Computed values

* tetragonal Ca4PdAg in P4/mcc: DFT-r2SCAN (remark: metallic, and in good metals electrons carry most of the heat) Pugh ratio (K/G) 2.27, longitudinal sound velocity 3.88 km s⁻¹, transverse acoustic velocity 2.04 km s⁻¹, Debye sound velocity v_D 2.28 km s⁻¹, Debye characteristic temperature 220 K, minimum lattice thermal conductivity 0.47 W/m-K
* monoclinic Ba8Pd2PtAu in P2/m: DFT-r2SCAN (remark: metallic, and in good metals electrons carry most of the heat) Pugh ratio (K/G) 2.42, longitudinal sound velocity 2.47 km s⁻¹, transverse acoustic velocity 1.27 km s⁻¹, Debye sound velocity v_D 1.42 km s⁻¹, Debye characteristic temperature 119 K, minimum lattice thermal conductivity 0.22 W/m-K
* monoclinic KZnBr3·2H2O in P21/c: DFT-r2SCAN Pugh ratio (K/G) 2.19, longitudinal sound velocity 2.70 km s⁻¹, transverse acoustic velocity 1.44 km s⁻¹, Debye sound velocity v_D 1.61 km s⁻¹, Debye characteristic temperature 181 K, minimum lattice thermal conductivity 0.44 W/m-K
* orthorhombic SrMg10Ag2 in Fmmm: DFT-r2SCAN (remark: metallic, and in good metals electrons carry most of the heat) Pugh ratio (K/G) 2.23, longitudinal sound velocity 4.70 km s⁻¹, transverse acoustic velocity 2.49 km s⁻¹, Debye sound velocity v_D 2.78 km s⁻¹, Debye characteristic temperature 291 K, minimum lattice thermal conductivity 0.66 W/m-K
* triclinic CuS2O6F2 in P-1: r2SCAN+rVV10 Pugh ratio (K/G) 1.44, longitudinal sound velocity 3.88 km s⁻¹, transverse acoustic velocity 2.33 km s⁻¹, Debye sound velocity v_D 2.58 km s⁻¹, Debye characteristic temperature 329 K, minimum lattice thermal conductivity 0.87 W/m-K
* monoclinic NaC6O2Br4 in P21/c: r2SCAN+rVV10 Pugh ratio (K/G) 1.61, longitudinal sound velocity 3.16 km s⁻¹, transverse acoustic velocity 1.84 km s⁻¹, Debye sound velocity v_D 2.04 km s⁻¹, Debye characteristic temperature 234 K, minimum lattice thermal conductivity 0.57 W/m-K
* LaAlIrO6 in P-31c: DFT-r2SCAN Pugh ratio (K/G) 2.66, longitudinal sound velocity 5.92 km s⁻¹, transverse acoustic velocity 2.96 km s⁻¹, Debye sound velocity v_D 3.32 km s⁻¹, Debye characteristic temperature 422 K, minimum lattice thermal conductivity 1.2 W/m-K
* Fe2Ni3Ir2 in C2/m: DFT-r2SCAN (remark: metallic, and in good metals electrons carry most of the heat) Pugh ratio (K/G) 2.36, longitudinal sound velocity 5.30 km s⁻¹, transverse acoustic velocity 2.76 km s⁻¹, Debye sound velocity v_D 3.09 km s⁻¹, Debye characteristic temperature 400 K, minimum lattice thermal conductivity 1.1 W/m-K
* quaternary Heusler MnFeCoSi: DFT-r2SCAN (remark: metallic, and in good metals electrons carry most of the heat) Pugh ratio (K/G) 1.80, longitudinal sound velocity 7.37 km s⁻¹, transverse acoustic velocity 4.17 km s⁻¹, Debye sound velocity v_D 4.63 km s⁻¹, Debye characteristic temperature 625 K, minimum lattice thermal conductivity 1.8 W/m-K
* tetragonal Hf2In3 in P4/m: DFT-r2SCAN (remark: metallic, and in good metals electrons carry most of the heat) Pugh ratio (K/G) 1.81, longitudinal sound velocity 4.00 km s⁻¹, transverse acoustic velocity 2.26 km s⁻¹, Debye sound velocity v_D 2.51 km s⁻¹, Debye characteristic temperature 268 K, minimum lattice thermal conductivity 0.61 W/m-K
* hexagonal Y2PdAl3 in P63/mmc: DFT-r2SCAN (remark: metallic, and in good metals electrons carry most of the heat) Pugh ratio (K/G) 1.56, longitudinal sound velocity 5.84 km s⁻¹, transverse acoustic velocity 3.43 km s⁻¹, Debye sound velocity v_D 3.80 km s⁻¹, Debye characteristic temperature 421 K, minimum lattice thermal conductivity 0.97 W/m-K
* monoclinic KLaGeSe4 in P21: r2SCAN+rVV10 Pugh ratio (K/G) 1.73, longitudinal sound velocity 3.01 km s⁻¹, transverse acoustic velocity 1.72 km s⁻¹, Debye sound velocity v_D 1.91 km s⁻¹, Debye characteristic temperature 184 K, minimum lattice thermal conductivity 0.38 W/m-K
* trigonal HfZr2Ru3 in P-3m1: DFT-r2SCAN (remark: metallic, and in good metals electrons carry most of the heat) Pugh ratio (K/G) 2.08, longitudinal sound velocity 5.50 km s⁻¹, transverse acoustic velocity 2.98 km s⁻¹, Debye sound velocity v_D 3.33 km s⁻¹, Debye characteristic temperature 384 K, minimum lattice thermal conductivity 0.96 W/m-K
* tetragonal PtZnAl4 in I41/amd: DFT-r2SCAN (remark: metallic, and in good metals electrons carry most of the heat) Pugh ratio (K/G) 2.12, longitudinal sound velocity 5.44 km s⁻¹, transverse acoustic velocity 2.93 km s⁻¹, Debye sound velocity v_D 3.27 km s⁻¹, Debye characteristic temperature 377 K, minimum lattice thermal conductivity 0.94 W/m-K
* trigonal MgGeIrO6 in P-31c: DFT-r2SCAN Pugh ratio (K/G) 1.83, longitudinal sound velocity 6.04 km s⁻¹, transverse acoustic velocity 3.40 km s⁻¹, Debye sound velocity v_D 3.78 km s⁻¹, Debye characteristic temperature 512 K, minimum lattice thermal conductivity 1.5 W/m-K
* orthorhombic MgPtGa2 in Cmcm: DFT-r2SCAN (remark: metallic, and in good metals electrons carry most of the heat) Pugh ratio (K/G) 3.37, longitudinal sound velocity 4.11 km s⁻¹, transverse acoustic velocity 1.89 km s⁻¹, Debye sound velocity v_D 2.13 km s⁻¹, Debye characteristic temperature 247 K, minimum lattice thermal conductivity 0.66 W/m-K
* rhombohedral La3Cu2Al7 in R-3m: DFT-r2SCAN (remark: metallic, and in good metals electrons carry most of the heat) Pugh ratio (K/G) 1.48, longitudinal sound velocity 5.52 km s⁻¹, transverse acoustic velocity 3.29 km s⁻¹, Debye sound velocity v_D 3.65 km s⁻¹, Debye characteristic temperature 400 K, minimum lattice thermal conductivity 0.91 W/m-K
* tetragonal Ag2Se in P4/nmm: r2SCAN+rVV10 Pugh ratio (K/G) 2.58, longitudinal sound velocity 2.68 km s⁻¹, transverse acoustic velocity 1.35 km s⁻¹, Debye sound velocity v_D 1.52 km s⁻¹, Debye characteristic temperature 158 K, minimum lattice thermal conductivity 0.37 W/m-K [experimental value: Ag2Se (P212121): Debye temperature 141 K (298 K)]
* SrLa3Ag4 in P4/mmm: DFT-r2SCAN (remark: metallic, and in good metals electrons carry most of the heat) Pugh ratio (K/G) 2.58, longitudinal sound velocity 3.27 km s⁻¹, transverse acoustic velocity 1.65 km s⁻¹, Debye sound velocity v_D 1.85 km s⁻¹, Debye characteristic temperature 182 K, minimum lattice thermal conductivity 0.40 W/m-K
* Sc3Zn7Al2 in R-3m: DFT-r2SCAN (remark: metallic, and in good metals electrons carry most of the heat) Pugh ratio (K/G) 1.64, longitudinal sound velocity 5.53 km s⁻¹, transverse acoustic velocity 3.21 km s⁻¹, Debye sound velocity v_D 3.56 km s⁻¹, Debye characteristic temperature 417 K, minimum lattice thermal conductivity 1.0 W/m-K
* cubic YIrPdIn in F-43m: DFT-r2SCAN (remark: metallic, and in good metals electrons carry most of the heat) Pugh ratio (K/G) 5.35, longitudinal sound velocity 3.92 km s⁻¹, transverse acoustic velocity 1.52 km s⁻¹, Debye sound velocity v_D 1.72 km s⁻¹, Debye characteristic temperature 193 K, minimum lattice thermal conductivity 0.55 W/m-K
* rhombohedral Sc4Co2RhGa in R-3m: DFT-r2SCAN (remark: metallic, and in good metals electrons carry most of the heat) Pugh ratio (K/G) 1.71, longitudinal sound velocity 5.68 km s⁻¹, transverse acoustic velocity 3.26 km s⁻¹, Debye sound velocity v_D 3.62 km s⁻¹, Debye characteristic temperature 420 K, minimum lattice thermal conductivity 1.0 W/m-K
* monoclinic Ca2PdAs2 in C2/m: DFT-r2SCAN (remark: metallic, and in good metals electrons carry most of the heat) Pugh ratio (K/G) 1.94, longitudinal sound velocity 4.58 km s⁻¹, transverse acoustic velocity 2.53 km s⁻¹, Debye sound velocity v_D 2.82 km s⁻¹, Debye characteristic temperature 298 K, minimum lattice thermal conductivity 0.68 W/m-K
* monoclinic Y2IrSn in P21/m: DFT-r2SCAN (remark: metallic, and in good metals electrons carry most of the heat) Pugh ratio (K/G) 2.24, longitudinal sound velocity 3.93 km s⁻¹, transverse acoustic velocity 2.08 km s⁻¹, Debye sound velocity v_D 2.32 km s⁻¹, Debye characteristic temperature 237 K, minimum lattice thermal conductivity 0.53 W/m-K
* Sr12MgAg6 in Im-3: DFT-r2SCAN (remark: metallic, and in good metals electrons carry most of the heat) Pugh ratio (K/G) 2.23, longitudinal sound velocity 2.80 km s⁻¹, transverse acoustic velocity 1.48 km s⁻¹, Debye sound velocity v_D 1.66 km s⁻¹, Debye characteristic temperature 146 K, minimum lattice thermal conductivity 0.28 W/m-K
* C6H4N10S2Zn in C2/c: r2SCAN+rVV10 Pugh ratio (K/G) 2.87, longitudinal sound velocity 3.46 km s⁻¹, transverse acoustic velocity 1.69 km s⁻¹, Debye sound velocity v_D 1.89 km s⁻¹, Debye characteristic temperature 243 K, minimum lattice thermal conductivity 0.70 W/m-K
* tetragonal NbZnGaAl in I-4m2: DFT-r2SCAN (remark: metallic, and in good metals electrons carry most of the heat) Pugh ratio (K/G) 1.59, longitudinal sound velocity 6.02 km s⁻¹, transverse acoustic velocity 3.52 km s⁻¹, Debye sound velocity v_D 3.90 km s⁻¹, Debye characteristic temperature 464 K, minimum lattice thermal conductivity 1.2 W/m-K
* orthorhombic K2CuVSe4 in Fddd: r2SCAN+rVV10 Pugh ratio (K/G) 2.14, longitudinal sound velocity 3.16 km s⁻¹, transverse acoustic velocity 1.70 km s⁻¹, Debye sound velocity v_D 1.89 km s⁻¹, Debye characteristic temperature 189 K, minimum lattice thermal conductivity 0.41 W/m-K
* tetragonal Y5Ni2Te in I4/mcm: DFT-r2SCAN (remark: metallic, and in good metals electrons carry most of the heat) Pugh ratio (K/G) 2.82, longitudinal sound velocity 4.02 km s⁻¹, transverse acoustic velocity 1.97 km s⁻¹, Debye sound velocity v_D 2.22 km s⁻¹, Debye characteristic temperature 227 K, minimum lattice thermal conductivity 0.53 W/m-K
* monoclinic Ca3F7 in C2/m: DFT-r2SCAN Pugh ratio (K/G) 1.98, longitudinal sound velocity 5.72 km s⁻¹, transverse acoustic velocity 3.14 km s⁻¹, Debye sound velocity v_D 3.50 km s⁻¹, Debye characteristic temperature 446 K, minimum lattice thermal conductivity 1.2 W/m-K
* monoclinic Mn2RhSe4 in C2/m: DFT-r2SCAN (remark: metallic, and in good metals electrons carry most of the heat) Pugh ratio (K/G) 3.03, longitudinal sound velocity 4.09 km s⁻¹, transverse acoustic velocity 1.96 km s⁻¹, Debye sound velocity v_D 2.20 km s⁻¹, Debye characteristic temperature 244 K, minimum lattice thermal conductivity 0.62 W/m-K
* Co3FeO8 in Cc: r2SCAN+U Pugh ratio (K/G) 1.92, longitudinal sound velocity 6.66 km s⁻¹, transverse acoustic velocity 3.69 km s⁻¹, Debye sound velocity v_D 4.11 km s⁻¹, Debye characteristic temperature 572 K, minimum lattice thermal conductivity 1.7 W/m-K